Computed values

formula & case & theory & remark & energy per atom relative to the bulk metal [eV] & energy to split into adsorbed clusters of 4 and 2 atoms [eV] & energy to split into adsorbed clusters of 3 and 3 atoms [eV] \\
\hline
a 6-atom Nb cluster on Si(111), with one CH3 on each top Si atom & lowest form found, unreacted with the surface & PBEsol & the same calculation in r2SCAN+rVV10 missed its lab check; may include a change of the surface itself; rests on an intact structure that is metastable against reacting with the surface & 2.88 & 6.13 & 6.42 \\